DFT results

Within GGA-PBE, HfZrTaO6 (P3m1, No. 156) is found to have a formation energy per atom of -3.00 eV per atom.
TaNi3Cu3Ga (Pmmm) (-0.8% uniaxial strain along [100]) was studied in GGA-PBE, where its mean density of states in a window of roughly ±0.2 eV centred on EF equals 1.020 states/eV per atom, its E_strained − E_unstrained equals 0.210 meV atom⁻¹ and its axial stress under uniaxial loading (tensile positive) equals -0.398 GPa.
Li3In (Fm-3m, No. 225) was studied in GGA-PBE, where its theoretical density equals 3.069 g/cc, its mean nearest-neighbour distance equals 2.878 Å, its unit-cell edge length a equals 6.646 Å and its mean distance between the indium site and the 8 closest atoms equals 2.878 Å.
Within DFT-LDA, antifluorite disodium selenide (under biaxial strain of +1% in the (110) plane) (remark: doubtful) is found to have a directional harmonic mean hole mass ⟨1/mh*⟩⁻¹ of 0.721 m_0.
Within GGA-PBE, CaMgNF (I-4m2, No. 119) is found to have a conduction-band effective mass of 0.25 m_0.
Hf4CdSnC2 (P-6m2, No. 187) was studied in SevenNet-l3i5 (machine-learned potential), where its formation energy per atom equals -0.71 eV per atom.
Within PET-OMAD-S (machine-learned potential), Cd5HgS5Se (P3m1, No. 156) is found to have a Hill shear modulus of 15.51 GPa, an aggregate Young's modulus Y (VRH) of 42.72 GPa, an elastic stiffness c11 of 79.54 GPa, an elastic stiffness c12 of 50.25 GPa, an elastic stiffness c13 of 43.01 GPa and an elastic stiffness c33 of 91.02 GPa.
Within r2SCAN+rVV10, Mo2SSeTe2 (P3m1) (+2% biaxial strain in the (0001) plane, other dimensions held) is found to have an E_strained − E_unstrained of 10.60 meV atom⁻¹ and a mean in-plane stress σ∥ (positive = tensile) of 3.794 GPa.
Within PET-OMat-S (machine-learned potential), In4PAs3 (P3m1, No. 156) is found to have an elastic stiffness c44 of 22.62 GPa, a Poisson's ratio from the Hill-averaged bulk and shear moduli of 0.275, a hardness (Vickers, empirical estimate) of 3.956 GPa, a longitudinal sound speed in the polycrystalline material of 4.054 km s⁻¹, a transverse acoustic velocity vT in polycrystalline form of 2.257 km s⁻¹ and a ΘD (elastic) of 243.9 K.
Within GGA-PBE, Au2Bi (Fd-3m) (at 1 GPa) (remark: without LO-TO splitting) is found to have a maximum zone-center phonon frequency (no LO-TO splitting) of 176 cm^-1.
Within SevenNet-0 (machine-learned potential), 6H-germanium carbide (starting from P63mc structure 2) is found to have a volume of 12.2 A^3/atom.
Ti2GeSi3 (Amm2, No. 38) was studied in GGA-PBEsol, where its theoretical density equals 4.859 g/cc, its mean nearest-neighbour distance equals 2.639 Å, its unit-cell edge length a equals 4.533 Å, its unit-cell edge length b equals 4.553 Å, its lattice constant c equals 8.367 Å and its mean distance between the titanium site and the 10 closest atoms equals 2.696 Å.
Within HSE06@PBE, AlGa5P6 (Cm) is found to have a theoretical minimum vertical band gap of 2.432 eV.
SnSi5C3Ge3 (Pm) was studied in PET-OMat-S (machine-learned potential), where its min. optical phonon freq. at Γ (imag. as negative) equals 41.93 cm^-1.
marcasite ruthenium diphosphide was studied in GW (G0W0@PBE), where its theoretical Eg equals 0.90 eV. Experiment gives RuP2 (Pnnm) an optical gap of 0.8 eV (single crystal, 298 K, contains 0.85 wt% Sn from flux, optical absorption edge).
Cd2TeS (P4/mmm, No. 123) was studied in GGA-PBEsol, where its mean density of states in a window of roughly ±0.2 eV centred on EF equals 0.226 states/eV per atom, its ⟨vF⟩ equals 5.075 10⁵ m/s, its Hill shear modulus equals 31.95 GPa, its aggregate Young's modulus Y (VRH) equals 83.02 GPa, its elastic stiffness c11 equals 108.4 GPa and its elastic stiffness c12 equals 63.08 GPa.
A two-dimensional (2D) nanosheet of bismuth trisulfide (biaxial strain ε∥ = -2%) was studied in HSE, where its theoretical minimum vertical band gap equals 2.406 eV.
InGaSe2 (R3m, No. 160) was studied in SevenNet-0+D3(BJ) (machine-learned potential), where its min. optical phonon freq. at Γ (imag. as negative) equals 35.06 cm^-1.
YAlN2 (P3m1, No. 156) was studied in optB88-vdW (remark: without LO-TO splitting), where its maximum zone-center phonon frequency (no LO-TO splitting) equals 737 cm^-1.
Sn3SiGe4 (Amm2) (-0.8% uniaxial strain along [001]) was studied in PBE+SOC, where its mean density of states in a window of roughly ±0.2 eV centred on EF equals 0.088 states/eV per atom.
Within revTPSS, Ti2SiGe (C2/m, No. 12) (+5.4% shear deformation between [001] and [010]) is found to have a mean density of states in a window of roughly ±0.2 eV centred on EF of 0.533 states/eV per atom, an E_strained − E_unstrained of 7.554 meV atom⁻¹ and a shear stress of 3.228 GPa.
Within GFN1-xTB (tight binding), Si3C2Ge (P3m1, No. 156) is found to have a volume of 15.3 A^3/atom.
Within optB88-vdW, InGaN2 (P3m1, No. 156) (under biaxial strain of +2% in the (10-10) plane) is found to have an E_strained − E_unstrained of 9.439 meV atom⁻¹ and a mean in-plane stress σ∥ (positive = tensile) of 5.081 GPa.
Within r2SCAN+rVV10, Zn2HfSnO6 (R3, No. 146) (P = 8 GPa) (remark: doubtful) is found to have a directional harmonic mean hole mass ⟨1/mh*⟩⁻¹ of 2.976 m_0.